Formula; Space group; Case; Method; Remark; D(E) averaged from about 0.2 eV below to about 0.2 eV above E_F [states/eV per atom]
FeB4; Pnnm; (010) surface, 10.5 Å film; DFT (PBE); -; 0.259
MoAs; P63/mmc; (11-20) surface, 6.6 Å film; DFT (PBEsol); -; 0.813
rocksalt aluminium arsenide(001) slab; Fm-3m, no. 225; 15.8 Å film; DFT (PBEsol); -; 0.440
rhombohedral nickel trialuminide(11-20) slab; R-3m, no. 166; 4.3 Å film; DFT (PBE); -; 0.660
C49 titanium disilicide; Cmcm, no. 63; -; BLYP; -; 0.269
monoclinic ordered W0.5Mo0.5InAs(100) slab; C2/m, no. 12; 18.7 Å film; DFT (PBEsol); -; 0.831
hcp aluminium(10-10) slab; P6_3/mmc, no. 194; 9.8 Å film; revPBE+D3(BJ); -; 0.457
monoclinic MnRuP2; P2_1/m, no. 11; -; DFT (PBE); -; 0.556
hexagonal PdAu(11-20) slab; P-6m2, no. 187; 8.4 Å film; DFT (PBEsol); -; 0.933
cubic Ni2AuSn(110) slab; Fm-3m, no. 225; 8.6 Å film; DFT (PBE); -; 0.627
LaAu2Si2; I4/mmm; (100) surface, 4.4 Å film; PW91; doubtful; 0.400
W2MoGeSi5; Cm; (010) surface, 6.8 Å film; DFT (r2SCAN); -; 0.674